First-principles data

Formula	Space group	Case	Functional	Result
ScMg2SbO6	R3	-	DFT-HSE06	calculated least direct gap 5.90 eV; density 4.73 g/cm³; energy above competing phases -5 meV/atom
GaNb4C2	Cmcm	tungsten dissolved at low concentration	DFT-r2SCAN	heat of solution of W 0.51 eV; heat of solution of W at saturation 0.51 eV; change of volume by one atom of W -2.2 Å³
VSiO3 (110) surface	C2/c	-	DFT-r2SCAN	adsorption energy of H by r2SCAN -0.98 eV; adsorption energy of N by r2SCAN -1.33 eV; adsorption energy of H less that of N by r2SCAN 0.351 eV
Al3Ca	P6_3/mmc	-	DFT-r2SCAN	energy of the cheapest swap of two unlike atoms 2.09 eV